DFT results

We ran optB86b-vdW on neutral H at an interstitial site (H$_{\mathrm{i}}$) in Sn$_2$Si$_5$Ge$_7$ (Imm2, no. 44) (relative to the pure elements, supercell of 28 atoms) (remark: doubtful: it includes the strain energy of another functional's geometry) and found that its formation energy is 1.2 eV. When the (100) face of ordered Hf$_{0.5}$Ti$_{0.5}$O$_2$ (I-4m2, no. 119) (t$_{film}$ = 7.8 Å) is calculated with PBEsol, the calculated smallest direct gap is 3.247 eV. We ran r2SCAN on Li substituting for Ni in MnFe2NiB2 (Fmm2) (1 in 6) and found that its density of states within about 0.4 eV of the Fermi level is 0.464 states/eV per atom, its spin polarisation near the Fermi level is -22.27 %, its net spin moment of the cell is 46.13 μB and its largest spin moment on one atom is 2.911 μB. We ran PBE on C substituting for N in Ga2NP (P-4m2) (1 in 8) (remark: doubtful: it includes the strain energy of another functional's geometry) and found that its substitution energy is 1.9 eV. We ran LDA on Sn replacing Ga (SnGa) in ordered In$_{0.5}$Ga$_{0.5}$S (P-6m2, no. 187) (substituted fraction x = 1/8) and found that its calculated widest gap near the Fermi level is 0.492 eV and its calculated gap between filled and empty levels is 0.000 eV. When Ti replacing Y (TiY) (site 3 of 3) in Y$_3$In$_2$Al$_2$GaN$_8$ (Cm, no. 8) (substituted fraction x = 1/6) is calculated with PBE, the calculated widest gap near the Fermi level is 1.039 eV and the calculated gap between filled and empty levels is 0.000 eV. When the neutral C vacancy (VC) (next to 6 Nb) in ordered Ta$_{0.5}$Nb$_{0.5}$C (P-6m2, no. 187) (32-atom supercell) is calculated with PBE, the density of states within about 0.4 eV of the Fermi level is 0.269 states/eV per atom. We ran PBE on the (11-20) face of 1T-IrTe$_2$ (t$_{film}$ = 9.8 Å) and found that its surface energy is 0.8 J/m². We ran PBE0 on the neutral As vacancy (VAs) in AlAs (I-4m2, no. 119) (biaxially strained by +1.5% in the (001) plane, cell of 32 atoms) (remark: doubtful: the k-mesh, or the interpolation on it, may be too coarse) and found that its net spin moment of the cell is 0.000 μB and its largest spin moment on one atom is 0.000 μB. When the (11-20) face of ordered PdSe$_{0.5}$Te$_{0.5}$ (P-6m2, no. 187) (t$_{film}$ = 6.1 Å) is calculated with LDA (remark: doubtful: it includes the strain energy of another functional's geometry), the surface energy is 0.7 J/m². We ran r2SCAN on the neutral La vacancy (VLa) in LaCuSb$_2$ (P4/nmm, no. 129) (relative to the pure elements, supercell of 32 atoms) (remark: doubtful: it includes the strain energy of another functional's geometry) and found that its formation energy is 4.4 eV. We ran PBEsol on the (010) face of HfTa$_2$ZrNbC$_5$ (Imm2, no. 44) (t$_{film}$ = 4.5 Å) and found that its work function is 3.3 eV. When TaNbW$_2$S$_7$O (Cm, no. 8) is calculated with r2SCAN, the density is 6.609 g/cm³, the mean distance to the nearest neighbour is 2.266 Å, the lattice constant a is 7.981 Å, the lattice constant b is 8.379 Å, the lattice constant c is 6.628 Å and the β of the conventional cell is 91.03 °. When Cu replacing Co (CuCo) in delafossite PdCoO$_2$ (substituted fraction x = 1/7) is calculated with LDA, the density of states within about 0.4 eV of the Fermi level is 0.545 states/eV per atom, the net spin moment of the cell is 0.002 μB and the largest spin moment on one atom is 0.000 μB. We ran PBE on an isolated sheet of PtCdSb$_3$ (I4mm, no. 107) (2 ML) (remark: doubtful) and found that its work function is 4.4 eV. When the (100) face of ZrFePdSi$_2$ (I-4m2, no. 119) (t$_{film}$ = 7.7 Å) is calculated with PBE (remark: doubtful), the density of states within about 0.2 eV of the Fermi level is 0.864 states/eV per atom.